{"formula": "Pt7InSi2", "sg": "I4/mmm", "xc": "DFT-r2SCAN", "enthalpy of formation [eV atom⁻¹]": -0.66}
{"formula": "CaMgZnP2 (calcium magnesium zinc phosphide)", "sg": "P3m1", "xc": "DFT-r2SCAN", "enthalpy of formation [eV atom⁻¹]": -1.00}
{"formula": "ordered Sr0.25Ca3.75Al6O13", "sg": "R3m", "xc": "DFT-r2SCAN", "enthalpy of formation [eV atom⁻¹]": -3.28}
{"formula": "AgCuZnGeTe4", "sg": "I-4", "xc": "DFT-r2SCAN", "enthalpy of formation [eV atom⁻¹]": -0.21}
{"formula": "Pb3Se4 (lead selenide)", "sg": "R-3m", "xc": "r2SCAN+rVV10", "enthalpy of formation [eV atom⁻¹]": -0.43}
{"formula": "Ti2ZnAl", "sg": "P4/mmm", "xc": "DFT-PBEsol", "enthalpy of formation [eV atom⁻¹]": -0.31}
{"formula": "MnHf15O32 (manganese hafnium oxide)", "sg": "P1", "xc": "DFT-r2SCAN", "enthalpy of formation [eV atom⁻¹]": -3.65}
{"formula": "ordered BiGa2Te0.125S3.875", "sg": "P1", "xc": "r2SCANh", "enthalpy of formation [eV atom⁻¹]": -0.72}
{"formula": "Ti(SO3)2", "sg": "P-3", "case": "nonmagnetic calculation", "xc": "DFT-r2SCAN", "enthalpy of formation [eV atom⁻¹]": -1.84}
{"formula": "Mn3MoSe6 (manganese molybdenum selenide)", "sg": "R-3", "xc": "DFT-r2SCAN", "enthalpy of formation [eV atom⁻¹]": -0.66}
{"formula": "AgGa intermetallic", "sg": "Pnma", "xc": "DFT-r2SCAN", "enthalpy of formation [eV atom⁻¹]": 0.07}
{"formula": "Rb3TlAu6Se5 (rubidium thallium gold selenide)", "sg": "P31m", "xc": "r2SCAN+rVV10", "enthalpy of formation [eV atom⁻¹]": -0.54}